First-principles data

Ru₃VTa₂ (space group No. 65) by DFT-r2SCAN => first-neighbor distance r(V–Ru) 2.53 Å, first-neighbor distance r(Ta–Ru) 2.68 Å
BaSi (space group Pnma) by DFT-r2SCAN => Si–Si nearest-neighbor distance 2.49 Å, first-neighbor distance r(Ba–Si) 3.42 Å
KLi3TiO4 (space group P-1) by DFT-r2SCAN => first-neighbor distance r(Ti–O) 1.82 Å, first-neighbor distance r(Li–O) 1.92 Å, first-neighbor distance r(K–O) 2.72 Å
Pm2TbYN4 (space group P2/m) by DFT-r2SCAN => first-neighbor distance r(Tb–N) 2.48 Å, first-neighbor distance r(Y–N) 2.48 Å, first-neighbor distance r(Pm–N) 2.53 Å